Simulation summary

r2SCAN+rVV10 gives As4K4Mn2Ti (No. 121) a formation energy of -0.71 eV per atom.